The band of the Si-O stretch of OH bonded to Si (mixed with the bend of OH bonded to Si; motion of the slab's own bonds; 6 modes per cell) at the reacting site before the step Mo(CO)6 → Mo(CO)5* + CO on α-cristobalite SiO2(101) with 4.9 single silanols per nm² (1.6 nm² cell) was studied in r²SCAN+rVV10 (remark: such values missed their lab check in r2SCAN+rVV10), where its lower end of the band's harmonic frequency range equals 890 cm^-1, its max. harmonic freq. in the band equals 956 cm^-1, its harmonic infrared absorption frequency for surface-normal polarisation equals 919 cm^-1 and its ω_harm (E ∥ surface) equals 914 cm^-1.
A substitutional C impurity at the O site next to a substitutional Ga impurity at the Al site (C_O–Ga_Al) in sapphire (Al2O3) (charge +3, spin 1/2, about C1 symmetry, nucleus: O with 1 C at 1.40 Å and 3 Al at 1.90 to 2.21 Å, 1.4 Å from the atom with the most spin) was studied in PBEsol on HSE06 geometries, where its ¹⁷O Fermi contact term equals -3.46 MHz, its ¹⁷O dipolar hyperfine coupling T (A∥ = a_iso + 2T) equals -15.1 MHz, its CQ(¹⁷O) equals -7.42 MHz and its atomic spin population (Voronoi partitioning) equals 0.085 electrons.
Within PBEsol on HSE06 geometries, C on O's site next to La on Hf's site in monoclinic HfO2 (P21/c) (charge -2, spin 1/2, on the O site with 4 Hf at a mean 2.20 Å, about C1 symmetry, nucleus: C with 3 Hf at 2.15 to 2.20 Å and 1 La at 2.37 Å, part of the defect and with the most spin) is found to have an isotropic ¹³C hyperfine coupling constant of 35.3 MHz, an axial component b of the carbon-13 hyperfine tensor (A∥ = a + 2b) of 54.5 MHz and an atomic spin population (Voronoi partitioning) of 0.654 electrons.
The ligand transfer F* + AlH(CH3)2 → H* + AlF(CH3)2, which hands H to a top Hf atom (originally bonded to 6 F) on HfF4(100) (1.52 nm² cell) was studied in rev-vdW-DF2//r²SCAN+rVV10 (remark: not checked against measurements), where its adsorption energy of the unreacted molecule (negative = exothermic) equals -1.57 eV, its overall reaction energy, separated reactants to separated products equals 0.47 eV, its final-state energy before desorption, relative to the separated reactants equals -1.28 eV and its desorption energy of the product molecule equals 1.74 eV.